## InGaZnO4 in a low-density amorphous state at 5.24 g/cm³, Ga atom (bonded to 4 O; to 5 O without the defect; 2.60 Å from the defect) at an O vacancy holding one H (charge -1; as H on metal; the missing O was bonded to 1 In, 2 Ga and 1 Zn; nearest metals Zn at 1.6 Å, In at 2.0 Å, Ga at 2.3 Å, In at 3.2 Å and Ga at 3.4 Å)
r2SCAN meta-GGA results
remark: not checked against measurements; a learned potential made the glass; it may ionize in a larger cell; metals trap two of the electrons, and in HSE06 such forms are almost never as stable as charge +1; without the cell's charged background, about 0.2 eV higher per unit of positive charge; with the core hole its sign may differ
Ga 1s XPS binding energy shift (initial-state approximation) referenced to the mean of all Ga sites in the defect-free film: -0.06 eV
Ga 1s binding energy shift in the initial-state approximation, relative to the same atom without the defect: 0.03 eV